Simulation summary

- near-interfacial oxygen vacancy in the Al₂O₃/In₀.₅Ga₀.₅As(110) system, 2.5 Å into the amorphous Al2O3 from interface 2, the lower (110) face of In0.5Ga0.5As against Al2O3, at a site bonded to 3 Al: r2SCAN (remark: one site in one model; one charge is only metastable; not converged with the cell's size; the same calculation in HSE06 missed its lab check) transition level above valence band of In0.5Ga0.5As (+1/0) -0.76 eV